Computed values

O vacancy with added N near the interface of amorphous HfO2 on monolayer WS2, within non-crystalline HfO2, 1.1 Å from interface no. 1
functional: HSE06+D3(BJ)
remark: one site in one model; shallow levels aren't counted; the defect moves or rebonds away from this site; a more oxidized form may be more stable
stable defect charge at E_F = E_V of 1L-WS2: 3 e
lowest-energy charge state when the Fermi level is at the conduction band edge of the WS2 monolayer: -1 e